SiHI2 adsorbed on (112)-oriented, Si-terminated tetragonal MoSi2 after prior adsorption of 14.5 F atoms/nm², A = 1.24 nm² by rev-vdW-DF2 (remark: this method missed its lab check on clean surfaces; the surface itself rearranges; the layer rearranges into a higher form than its reference, and a lower one may exist; an adsorbed state may be short-lived; the layer has a lower arrangement that the search missed; may include a further rebuilding of the surface) -> ΔE_form with HI, SiH4 and H2 gases as the energy reference -1.63 eV, change in E_ads with respect to the pristine surface (positive = less strongly bound) 1.04 eV
Al impurity at the bcc W Σ9 (114)[1-10] symmetric tilt GB, solute in place of W, solute density per area 2.35 nm⁻² by LAK + Landauer transport (remark: the same calculation in r2SCAN missed its lab check on pure metals' clean boundaries; the functionals differ widely on the added resistance; may not be converged) -> solute contribution to the specific grain boundary resistance 0.15 fΩ m², specific resistance 1.69 fΩ m², mean electron reflection probability 56.4 %, conductance per area from the Landauer formula 0.3337 ×10¹⁵ S/m²
MgO (Fm-3m), Ga on Mg's site next to a vacancy of O, charge -1, atom: Mg with 5 O at 2.10 to 2.14 Å, 2.1 Å from the defect by DFT-r2SCAN (remark: leaves out electrons in basins with no nucleus) -> Mg Bader charge q (ground state) 1.60 e, change in Mg Bader charge relative to the perfect crystal -0.07 e
(2×1)-reconstructed Ge(100) surface with one Ge–OH and one Ge–H per dimer, all Ge–OH on the same side of the row, surface O atom (bonded to H and Ge, and to Mo of the adsorbate; donating an H bond to O; 0.1 Å below the adsorbate-free surface's top heavy atom) beside intact adsorbed MoO2Cl2, coverage 0.78 × 10¹⁴ cm⁻² by r2SCAN+rVV10 -> oxygen–hydrogen bond length 0.98 Å, oxygen–germanium bond length 1.87 Å, O–Mo bond length to the adsorbate 2.19 Å, H-bond distance between its own H and the accepting O atom 2.00 Å
InP, Mo(In), global-minimum configuration found for each charge state by DFT-HSE06 -> relaxation volume in charge state +1 with the Fermi level at the valence band maximum -7.5 Å3, relaxation volume in charge state +1 with the Fermi level at the conduction band minimum 6.7 Å3, sensitivity of the defect formation energy to biaxial tensile strain in the (001) plane, charge state +1, electron chemical potential at the VBM 30 meV/%, first derivative of the defect formation energy with respect to tensile strain, [110] uniaxial stress, q = +1, Fermi level pinned at the top of the valence band 15 meV/%
AlN, V(Al)–Ge(Al) center, charge 0, spin 1, about C1 symmetry, nucleus: Ge with 4 N at 1.79 to 1.90 Å, part of the defect, 3.75 Å from the atom with the most spin by DD-PBE0 on HSE06 geometries -> e²qQ/h of ⁷³Ge 35.7 MHz, integrated spin magnetization in the atom's Voronoi volume 0.000 electrons
rhombohedral Bi2Se3 (R-3m), interstitial Al by r2SCAN+rVV10 -> Bader charge on Al for defect charge state q = +3 2.26 e
an extra Ag atom in hydrogenated amorphous carbon (a-C:H) with 36% H, charge +1, Fermi level at mid-gap, mean over cells' lowest sites by DD-PBE0 on r2SCAN geometries (remark: not checked against measurements; the glass is a bond-switching model) -> solution energy with a gas-phase Ag atom as reference -0.05 eV
TiRu (Pm-3m), Be diffusion via vacancies, substituting for Ru, as a complex with a vacant Ru site by RPBE on r2SCAN geometries (remark: the same calculation in r2SCAN missed its lab check; a structure wasn't relaxed in its final electronic state; an upper bound) -> activation energy of diffusion at a fixed vacancy concentration 3.72 eV
the reaction Co(tmeda)(C2H5)Cl* → Co(tmeda)(C2H4)Cl* + H* on Co(0001), tmeda: tetramethylethylenediamine by optB88-vdW//rev-vdW-DF2 (remark: this method puts whole depositions too far uphill; a bond is so stretched that an adsorbate may be little more than its pieces) -> ΔE_rxn (species adsorbed separately) -0.50 eV
γ-InSe (R3m), Ar(i) by DFT-HSE06 (remark: a lower state may be missing; a further charge may be stable; this method missed its lab check) -> only stable charge state 0.00 e
amorphous InGaZnO4 bearing 6.9 OH groups per square nanometer, C atom (in C4H13N2OSn; bonded to 3 H and N; C-N 1.46 Å; one of 2 alike) of the adsorbed product of the step O-Sn(NMe2)3* + H2O → O-Sn(NMe2)2(OH)* + HNMe2 (earlier: Sn(NMe2)4 binds at O-H and loses NMe2 as HNMe2), coverage 0.86 × 10¹⁴ cm⁻² by HSE06 ΔSCF on r2SCAN+rVV10 geometries (remark: its lab check passed, but had no case like this; one small patch, and a learned potential made the glass; the surface is metastable, as it has a lower form; the product may have lower forms) -> EB(C 1s) (adsorbate-free surface E_vac = 0, calibrated to one experimental line) 289.66 eV